Simulation summary

| Crystal | Space group | Case | Functional | Remark | Result |
|---|---|---|---|---|---|
| CdSeSnTe | P4/mmm | lattice fixed to that of SnGeSeTe | PBEsol | - | density of states within about 0.2 eV of the Fermi level 0.198 states/eV per atom; mean Fermi velocity 7.254 10⁵ m/s |
| MoSeTe | - | sheet | PBE | doubtful | density of states within about 0.2 eV of the Fermi level 0.214 states/eV per atom |
| CuF₄Mn | Cmmm | - | LDA | - | density of states within about 0.2 eV of the Fermi level 0.438 states/eV per atom; spin polarisation near the Fermi level 99.99 %; largest spin moment on one atom 4.022 μB |
| InBP2 | P3m1 | - | PBE | - | density of states within about 0.2 eV of the Fermi level 0.121 states/eV per atom |
| NbO₄Ru | Cmmm | (001)-plane biaxial strain: -1.2% | r2SCAN | - | density of states within about 0.2 eV of the Fermi level 0.470 states/eV per atom; spin polarisation near the Fermi level -73.79 %; largest spin moment on one atom 0.946 μB |
| NbMoCo2 | Cmmm | - | AM05 | - | density of states within about 0.2 eV of the Fermi level 0.944 states/eV per atom; mean Fermi velocity 4.032 10⁵ m/s |
| LuPtSn | P6̄2m | - | r2SCAN | - | density of states within about 0.2 eV of the Fermi level 0.292 states/eV per atom |
| B₂CrW | Amm2 | (100)-plane biaxial strain: -1.2% | LDA | - | density of states within about 0.2 eV of the Fermi level 0.539 states/eV per atom; mean Fermi velocity 4.347 10⁵ m/s; energy relative to the unstrained cell 5.922 meV/atom; mean in-plane stress, positive in tension -8.767 GPa |
| HfMoN₂ | Imm2 | ε_[100] = -1.5%, uniaxial | PBE | - | density of states within about 0.2 eV of the Fermi level 0.363 states/eV per atom; energy relative to the unstrained cell 3.305 meV/atom; uniaxial stress, positive in tension -6.075 GPa |
| AlCo | C2/m | NM calculation | LDA (VWN) | - | density of states within about 0.2 eV of the Fermi level 0.820 states/eV per atom |
| PtNiSn2 | P-3m1 | - | PBE | - | density of states within about 0.2 eV of the Fermi level 0.454 states/eV per atom; mean Fermi velocity 8.041 10⁵ m/s; shear modulus (Hill average) 46.12 GPa; Young's modulus (Hill average) 122.3 GPa; elastic constant C11 157.5 GPa; elastic constant C12 100.6 GPa |
| BaGeCO | P3m1 | - | AM05 | - | density of states within about 0.2 eV of the Fermi level 0.893 states/eV per atom; mean Fermi velocity 2.267 10⁵ m/s |